DFT results

## MgGeSiO5 in C2/c
r²SCAN results
electron mass (normal to the bc plane): 0.38 m_e
electron mass (along c): 0.40 m_e
electron mass (along b): 0.42 m_e

## KH3As4O12 in P1
r²SCAN results
electron mass (at 14° from a): 0.48 m_e
electron mass (at 7° from the normal to the ac plane): 0.58 m_e
electron mass (at 14° from [10−1]): 0.70 m_e

## CsSF5 in P2_1/m
r²SCAN results
electron mass (along b): 2.1 m_e
electron mass (at 18° from the normal to the ab plane): 2.5 m_e
electron mass (at 18° from a): 16 m_e

## PSeCl in C2/m
r²SCAN+rVV10 results
electron mass (along b): 0.13 m_e
electron mass (at 7° from c): 1.1 m_e
electron mass (at 7° from the normal to the bc plane): 4.9 m_e

## KNa2P3O6N3H3·2H2O in P-1
r²SCAN results
electron mass (along c): 0.50 m_e
electron mass (at 10° from the normal to the bc plane): 0.53 m_e
electron mass (at 16° from b): 0.55 m_e

## SrAlOsO5 in C2/c
r²SCAN results
electron mass (along c): 0.62 m_e
electron mass (normal to the bc plane): 12 m_e
electron mass (along b): 33 m_e

## C14H16FeN2O6 in P2_1/c
r²SCAN+rVV10 results
electron mass (at 5° from the normal to the bc plane): 10 m_e
electron mass (at 5° from c): 15 m_e
electron mass (along b): 17 m_e

## LaMoN3 in R3c
r²SCAN results
electron mass (in the ab plane): 0.89 m_e
electron mass (along c): 0.72 m_e

## AlVWO6 in P-31c
r²SCAN+U results
electron mass (in the ab plane): 2.6 m_e
electron mass (along c): 4.4 m_e

## LiTl2AgTe4 in I-4
r²SCAN+rVV10 results
electron mass (in the ab plane): 0.081 m_e
electron mass (along c): 0.095 m_e

## Sn2OF2 in C2/m
r²SCAN+rVV10 results
electron mass (at 13° from [10−1]): 0.83 m_e
electron mass (along b): 1.2 m_e
electron mass (at 9° from [101]): 4.1 m_e

## Ba2CaIn2O6 in I4/mmm
r²SCAN results
electron mass (in the ab plane): 0.28 m_e
electron mass (along c): 0.72 m_e

## Gd4Hf3O12 in P-1
r²SCAN results
electron mass (at 5° from the normal to the ac plane): 2.6 m_e
electron mass (at 28° from a): 4.0 m_e
electron mass (at 31° from the normal to the ab plane): 6.1 m_e

## BiPoI in P3m1
r²SCAN+rVV10 results
electron mass (in the ab plane): 0.18 m_e
electron mass (along c): 0.37 m_e

## lithium dititanate in C2/m
r²SCAN results
electron mass (along b): 1.3 m_e
electron mass (at 2° from a): 2.8 m_e
electron mass (at 2° from the normal to the ab plane): 25 m_e

## Li2(OH)At in Pnma
r²SCAN results
electron mass (along b): 0.33 m_e
electron mass (along c): 0.34 m_e
electron mass (along a): 0.37 m_e

## CaPdF4 in P2_1/c
r²SCAN results
electron mass (along c): 4.2 m_e
electron mass (along b): 20 m_e

## K3PuSi2O7 in Cmcm
r²SCAN results
electron mass (along a): 1.1 m_e
electron mass (along b): 1.4 m_e
electron mass (along c): 1.6 m_e

## Cs2CoPd3F12 in P-1
r²SCAN+U results
electron mass (at 9° from c): 2.7 m_e
electron mass (at 11° from the normal to the ac plane): 5.9 m_e
electron mass (at 25° from the normal to the bc plane): 25 m_e

## CaBO2(OH) in P2_1
r²SCAN results
electron mass (normal to the bc plane): 0.45 m_e
electron mass (along b): 0.61 m_e
electron mass (along c): 0.62 m_e

## Y3In3PaSe8 in R-3m
r²SCAN+rVV10 results
electron mass (in the ab plane): 4.8 m_e
electron mass (along c): 3.5 m_e

## C16H11NOS in Cc
r²SCAN+rVV10 results
electron mass (at 4° from [101]): 2.9 m_e
electron mass (at 15° from [10−1]): 20 m_e
electron mass (along b): 25 m_e

## LiMg(NH3)2(BH4)3 in P6_3/m
r²SCAN results
electron mass (in the ab plane): 0.84 m_e
electron mass (along c): 0.88 m_e

## C14H8O3 in P21212
r²SCAN+rVV10 results
electron mass (along c): 2.6 m_e
electron mass (along a): 2.9 m_e